Computed values

crystal	symmetry	system	theory	result
TiTaSi2	P2/m, #10	-	DFT (r2SCAN)	density 7.741 g/cm³; mean distance to the nearest neighbour 2.709 Å; lattice constant a 4.609 Å; lattice constant b 2.849 Å; lattice constant c 4.949 Å; β of the conventional cell 109.8 °
GaB4As3PSb	P1, #1	-2.4% uniaxial strain along [100]	DFT-PBEsol	theoretical smallest direct gap 1.809 eV